Calculated properties

PdRb$_3$H$_5$ (P4/mbm, tetragonal), p-type transport by HSE06 + spin-orbit coupling → Seebeck coefficient S at T = 300 K and doping concentration 1e+18 cm⁻³ 500 μV K⁻¹, Seebeck coefficient S at T = 300 K and doping concentration 1e+19 cm⁻³ 305 μV K⁻¹, Seebeck coefficient S at T = 300 K and doping concentration 1e+20 cm⁻³ 132 μV K⁻¹, Seebeck coefficient S at T = 300 K and doping concentration 1e+21 cm⁻³ 32 μV K⁻¹
Ba2InTaO6 (Fm-3m), at 300 K by DFT (r2SCAN) → cubic-to-harmonic force ratio in percent at classical thermal displacements 15, percentage share of four-phonon interactions in the scattering of heat-conducting phonons 14, coherences' conductivity κ$_C$ as a percentage of total lattice thermal conductivity 6
gallium orthoniobate (C2/m, monoclinic) by DFT (r2SCAN) → ε(0) 15.1
SbB$_2$O$_4$F (P3$_2$, trigonal), p-type transport by HSE06 + spin-orbit coupling → maximum power factor per unit relaxation time (PF/τ) at 300 K 13 ×10¹⁰ W/(m K² s), maximum power factor per unit relaxation time (PF/τ) at 600 K 23 ×10¹⁰ W/(m K² s), maximum power factor per unit relaxation time (PF/τ) at 900 K 27 ×10¹⁰ W/(m K² s)